First-principles data

r2SCAN run on HfTi4N4 (I4/m, #87), neutral Ti on the Hf site, 36-atom cell, from the pure elements finished: formation energy E_f = -0.26 eV
PBEsol run on CsLaCdTe3 (Cmcm, #63), neutral Cd vacancy, 36-atom cell, from the pure elements finished: formation energy E_f = 2.13 eV
PET-OMat-S (machine-learned potential) run on Fe2Pt3Al (Cmmm), neutral Al-on-Fe antisite (site 1 of 3), 36-atom cell, from the pure elements finished: formation energy E_f = -1.72 eV
PBEsol run on CsK2CoO2 (I4/mmm, #139), neutral O vacancy, 30-atom cell, from the pure elements finished: formation energy E_f = 5.62 eV
PBEsol run on Mg2Cd4S3Se3 (P2/m, #10), neutral Mg vacancy, 24-atom cell, from the pure elements finished: formation energy E_f = 3.93 eV
PET-MAD-S 1.6 (machine-learned potential) run on Ag4Sn3Se8 (R-3m, #166), neutral Sn vacancy, 30-atom cell, from the pure elements finished: formation energy E_f = 2.19 eV
HSE06 run on Mg4Rh2AuCu (R-3m, #166), neutral Mg vacancy (14-fold site), 32-atom cell, from the pure elements (remark: doubtful: it includes the strain energy of another functional's geometry) finished: formation energy E_f = 2.41 eV
r2SCAN run on TiAu2Zn2 (Cmcm, #63), neutral Ti on the Au site (next to 2 Au, 2 Ti and 8 Zn), 30-atom cell, from the pure elements finished: formation energy E_f = 0.70 eV
r2SCAN run on RbKMgH4 (I4mm, #107), neutral K vacancy, 63-atom cell, from the pure elements finished: formation energy E_f = 3.54 eV
r2SCAN+SOC run on LaSc2NO2 (P-3m1), neutral C interstitial, 54-atom cell, from the pure elements (remark: doubtful: it includes the strain energy of another functional's geometry) finished: formation energy E_f = 3.87 eV
vdW-DF-cx run on SnGe7Se3Te5 (Pm), neutral Ge vacancy (site 1 of 7), 32-atom cell, from the pure elements (remark: doubtful: it includes the strain energy of another functional's geometry) finished: formation energy E_f = 0.66 eV
r2SCAN+rVV10 run on ordered Hf2In0.5Ga0.5 (P4/mcc, #124), neutral In on the Ga site, 24-atom cell, from the pure elements (remark: doubtful: it includes the strain energy of another functional's geometry) finished: formation energy E_f = 1.10 eV
PET-MAD-S 1.6 (machine-learned potential) run on ThOsSi3 (I4mm), neutral Os vacancy, 25-atom cell, from the pure elements finished: formation energy E_f = 2.34 eV
vdW-DF3-opt1 run on Cu3TeS3F (R3m, #160), neutral Cu on the S site, 32-atom cell, from the pure elements (remark: doubtful: it includes the strain energy of another functional's geometry) finished: formation energy E_f = 1.62 eV
HSE06 run on Bi2InSe4Cl (C2/m), neutral Bi vacancy, 24-atom cell, from the pure elements (remark: doubtful: it includes the strain energy of another functional's geometry) finished: formation energy E_f = 3.62 eV
HSE06 run on Ga2Al4As3Sb3 (Pm, #6), neutral Al vacancy (site 3 of 4), 24-atom cell, from the pure elements (remark: doubtful: it includes the strain energy of another functional's geometry) finished: formation energy E_f = 2.87 eV